Computed values

Task: estimate the PBEsol result for a (11-20) slab of Mn2BiAs (space group P-6m2) (film 5.7 angstroms in thickness).
Answer: magnetic moment 1.6 μB/atom

Task: estimate the PBE result for the (010) surface of FeCoNi (space group Imm2) (7.0 Å film).
Answer: magnetic moment 1.7 μB/atom

Q: What does LDA give for Ce2SiGe (space group Pmn21)?
A: The magnetic moment is 0.2 μB/atom.

Q: What does RPBE give for a nanosheet of TiVO4?
A: The magnetic moment is 0.2 μB/atom.

Task: estimate the LDA result for a (0001) slab of Fe2O3 (space group R-3c) (film 6.6 angstroms in thickness).
Answer: magnetic moment 0.9 μB/atom

Q: What does PBE give for a (100) slab of CoMnAs2 (space group Pmn21) (film 5.2 angstroms in thickness)?
A: The magnetic moment is 0.9 μB/atom.

Task: estimate the PBE result for the (100) surface of RuCoSi2 (space group P21) (13.8 Å film).
Answer: magnetic moment 0.1 μB/atom

Q: What does r2SCAN give for Th2Co3Au (space group P-6m2)?
A: The magnetic moment is 0.6 μB/atom.

Task: estimate the PBE result for a (10-10) slab of CoGe2 (space group P-3m1) (film 5.3 angstroms in thickness) (remark: doubtful).
Answer: magnetic moment 0.2 μB/atom

Q: What does WC give for a (0001) slab of dhcp Co (space group P63/mmc) (film 4.0 angstroms in thickness)?
A: The magnetic moment is 1.7 μB/atom.

Task: estimate the PBE result for NiAs-type CrSb.
Answer: magnetic moment 1.4 μB/atom

Task: estimate the LDA result for a (0001) slab of Ni (thickness ~10 Å, Co replacing the outermost Ni atoms).
Answer: magnetic moment 1.0 μB/atom

Q: What does PBE give for the (11-20) surface of CoFe (space group R-3m) (6.3 Å film)?
A: The magnetic moment is 2.2 μB/atom.

Q: What does PBE give for Ba2MnSnO6 (space group P-3m1)?
A: The magnetic moment is 0.3 μB/atom.

Task: estimate the PBEsol result for Zr2Ti2VN5 (space group Imm2).
Answer: magnetic moment 0.0 μB/atom

Task: estimate the PBE result for a (110) slab of FeCo2Zn (space group P4/mmm) (film 8.1 angstroms in thickness).
Answer: magnetic moment 1.3 μB/atom